Simulation summary

We ran r2SCAN on zincblende BePo and found that its computed smallest direct gap including spin–orbit coupling (SOC) is 1.45 eV.
We ran r2SCAN+rVV10 on CsLa₂CuTeS₃ (Cmcm) and found that its computed smallest direct gap including spin–orbit coupling (SOC) is 1.54 eV.